LiAgGa₂Se₄ (space group I4̄2m) was studied in r²SCAN, where its density equals 4.949 g/cm³, its mean distance to the nearest neighbour equals 2.468 Å, its lattice constant a equals 5.557 Å, its lattice constant c equals 12.39 Å and its mean distance from the Se site to its 4 nearest neighbours equals 2.504 Å. ZrGa2 (space group P6/mmm) (+3% shear strain between [0001] and [11-20]) was studied in LDA (remark: doubtful), where its mean Fermi velocity equals 4.743 10⁵ m/s. Li₂BaSbP (space group I4mm) was studied in HSE06, where its calculated band gap equals 0.5 eV. Within rev-vdW-DF2, Hf₃Se₂ (space group I4/mmm) is found to have a volume of 21 Å³ per atom. OsAs₄ (space group C222₁) was studied in PBEsol, where its volume equals 19 Å³ per atom. V₃GaO₈ (space group Cm) was studied in LDA, where its largest spin moment on one atom equals 0.989 μB. Au₃NbSe₂STe (space group Cm) was studied in HSE06, where its density equals 7.331 g/cm³, its mean distance to the nearest neighbour equals 2.474 Å, its lattice constant a equals 8.600 Å, its lattice constant b equals 8.659 Å, its lattice constant c equals 6.105 Å and its β of the conventional cell equals 93.63 °. Within r²SCAN, B₂PAs (space group I4̄2d) (under biaxial strain of +0.8% in the (100) plane) is found to have a calculated band gap of 1.3 eV. Y₂AgO₂ (space group I4/mmm) was studied in MACE-MPA-0 (machine-learned potential), where its volume equals 19 Å³ per atom. Within r²SCAN, Y₂Ru₃Pt (space group R3̄m) is found to have a lowest optical phonon at the zone centre (negative if imaginary) of 87.85 cm⁻¹. Within vdW-DF-C09, GaAlAs2 (space group C2/m) is found to have a formation energy of -0.2 eV per atom. ordered Ga₀.₇₅Al₀.₂₅Sb (space group P4̄3m) was studied in WC, where its volume equals 29 Å³ per atom.